Calculated properties

## As1 B4 P2 Sb1 [P-4m2], neutral phosphorus vacancy defect (Vac_P), supercell of 32 atoms
DFT (r2SCAN) results
remark: doubtful: the cell, or its vacuum, may be too small for this result
average outward breathing displacement of the defect's nearest neighbours: 0.895 Å
maximum host-atom displacement Δr_max: 0.923 Å